Simulation summary

crystal  symmetry  case  functional  result
Sc2AlIn3N6  P1  +1.5% biaxial strain in the (010) plane  DFT (PBE)  lattice constant a 6.109 Å; lattice constant b 6.000 Å; lattice constant c 6.625 Å; density 5.106 g/cm³; mean distance to the nearest neighbour 2.047 Å; shortest distance from In to its first shell of neighbours 2.151 Å
LaNiIn4  Cmcm  -  DFT (PBE)  magnetic moment 0.0 μB/atom